When Ga3Al2N3As2 in Cm, no. 8 is calculated with hybrid DFT (HSE06), the calculated smallest direct gap is 0.283 eV.
When NiIn5 in Pmma, no. 51 is calculated with WC, the energy of formation is -0.02 eV/atom.
When double perovskite strontium aluminum niobate ((001)-plane biaxial strain: -1.5%) is calculated with hybrid DFT (HSE06), the mean electron mass is 0.84 m_e.
We ran DFT (r2SCAN) on Ba2MoWO6 in Fm-3m and found that its density of states within about 0.2 eV of the Fermi level is 0.153 states/eV per atom, its spin polarisation near the Fermi level is -91.99 %, its shear modulus (Hill average) is 92.16 GPa, its Young's modulus (Hill average) is 235.6 GPa, its elastic constant C11 is 329.9 GPa and its elastic constant C12 is 100.5 GPa.
We ran SCAN+rVV10 on YbFeIn5 in P4/mmm (remark: not the ground state; 4f moments left out) and found that its density of states within about 0.2 eV of the Fermi level is 0.402 states/eV per atom, its spin polarisation near the Fermi level is -20.11 % and its largest spin moment on one atom is 2.137 μB.
We ran HISS on NdSiO in C2/m, no. 12 (remark: not the ground state; doubtful: the result may owe much to the strain of another method's geometry) and found that its calculated band gap is 0.90 eV.
When Al5N2P2As in I-4m2, no. 119 (lattice parameters set to Al5N2P2Sb values) is calculated with hybrid DFT (HSE06), the density of states within about 0.2 eV of the Fermi level is 0.039 states/eV per atom.
In experiments on SnO2 (cassiterite, P42/mnm), the density is 6.99 g/cm³ (pure material). We ran hybrid DFT (HSE06) on SnO2 (tin(IV) oxide) in P6_222, no. 180 and found that its density is 3.667 g/cm³, its mean distance to the nearest neighbour is 1.918 Å, its lattice constant a is 5.995 Å, its lattice constant c is 6.578 Å and its mean distance from the Sn site to its 4 nearest neighbours is 1.918 Å.